Formula; Symmetry; System; Functional; Result
Co2PtNi; Amm2; -3% biaxial strain in the (100) plane; GGA-PBEsol; longest distance from Ni to its first shell of neighbours 2.558 Å
Sc2MnNi3; Cmmm; +0.8% uniaxial strain along [001]; GGA-PBEsol; "longest distance from Ni to its first shell of neighbours 3.213 Å; mean transverse strain -0.357 %"
NiSe2; C2/m; +1.2% biaxial strain in the (001) plane; r²SCAN; "longest distance from Ni to its first shell of neighbours 2.536 Å; strain normal to the (001) plane -1.215 %"
Fe3Co2Pt6Ni; Amm2; at 3 GPa; GGA-PBEsol; "longest distance from Ni to its first shell of neighbours 2.674 Å; change in volume -1.186 %"